{"formula": "AlRhO3", "sg": "C2/m, #12", "xc": "r2SCAN", "ρ_calc [g/cm^3]": 5.60, "signed distance to the hull of all other phases (positive above) [meV atom⁻¹]": 72, "cohesive energy (E_coh) [eV per atom]": 5.54}
{"formula": "Ra2LuBiO6", "sg": "Fm-3m, #225", "xc": "HSE06", "ΔE_f [eV per atom]": -2.39}
{"formula": "Zn2Ge2SbP3", "sg": "C2, #5", "xc": "HSE06", "calculated band gap E_g [eV]": 1.42}
{"formula": "Ag2CuTaSe4", "sg": "P-42m, #111", "xc": "HSE06", "calculated smallest direct band-gap energy E_g,dir [eV]": 2.94}